formula, space group, functional, result
EuTa2N4, No. 63, r2SCAN, net moment 0.00 μB/atom
HfB2O5, No. 14, r²SCAN shifted to the HSE06 gap, refractive index at 589 nm (at 27° from a) 1.90; refractive index at 589 nm (along b) 1.91; refractive index at 589 nm (at 26° from c) 1.92
anti-litharge copper(I) iodide, -, r²SCAN+rVV10 shifted to the HSE06 gap, onset of direct absorption at 1 per μm 2.98 eV; calculated onset above band gap 0.07 eV; onset of direct absorption at 10 per μm 3.97 eV; direct absorption at 589 nm 0.00 per μm; efficiency of an ideal solar cell 0.5 μm thick by direct absorption 4.5 %
Sr3Pb3Cu3O8Cl, No. 6, r²SCAN+rVV10, calculated band gap 0.00 eV